Calculations on tricarbonyl(1,3-cyclohexadiene)ruthenium adsorbed on a full inhibitor layer of ethanol (bound by EtOH → C2H5O* + ½ H2; 6.7 per nm²) on clean TiN(100) (1.78 nm² surface unit cell, gas-phase pressure of 10 Pa) with transition-state theory on optB88-vdW//r2SCAN+rVV10 (remark: not checked against measurements; its electronic state is in doubt; with estimated vibrations) yield a log10(equilibrium coverage) of the molecularly adsorbed species at 250 °C, as a fraction of sites and with reactions neglected of -9.2.
Calculations on acetone adsorbed on non-crystalline HfO$_{2}$ with 6.7 surface OH groups per square nanometer (1.19 nm² surface unit cell, gas-phase pressure of 10 Pa) with transition-state theory on r2SCAN+rVV10 (remark: not checked against measurements; one patch of a glass that a learned potential made) yield a log10(equilibrium coverage) of the molecularly adsorbed species at 250 °C, as a fraction of sites and with reactions neglected of -3.5.
With transition-state theory on HSE06-D3(BJ)//r2SCAN+rVV10, we obtain for tricarbonyl(trimethylenemethane)ruthenium adsorbed on a full inhibitor layer of (dimethylamino)dimethyl(octyl)silane (bound by SiMe2(nOct)(NMe2) + H* → SiC10H23* + C2H7N; 2.8 per nm²), less one molecule per cell, on non-crystalline SiO$_{2}$ with 4.1 surface OH groups per square nanometer (1.45 nm² surface unit cell, gas-phase pressure of 10 Pa) (remark: not checked against measurements; one patch of a glass that a learned potential made; the reference layer relaxed to a lower form; the slab has a lower form; with estimated vibrations) a log10(equilibrium coverage) of the molecularly adsorbed species at 250 °C, as a fraction of sites and with reactions neglected of -8.1.
With transition-state theory on r2SCAN+rVV10, we obtain for tetrakis(dimethylamido)hafnium adsorbed on a full inhibitor layer of pinacolborane (bound by HBpin → BC6H12O2* + ½ H2; 2.7 per nm²) on bare W(110) (1.48 nm² cell, gas at 10 Pa) (remark: not checked against measurements; with estimated vibrations) a log10(equilibrium coverage) of the molecularly adsorbed species at 250 °C, as a fraction of sites and with reactions neglected of -8.7.
With transition-state theory on r2SCAN+rVV10, we obtain for tricarbonyl(trimethylenemethane)ruthenium adsorbed on a full inhibitor layer of aniline (bound by aniline → C6H6N* + ½ H2; 3.9 per nm²) on bare Cu(100) (1.01 nm² cell, gas at 10 Pa) (remark: not checked against measurements; with estimated vibrations) a log10(equilibrium coverage) of the molecularly adsorbed species at 250 °C, as a fraction of sites and with reactions neglected of -8.4.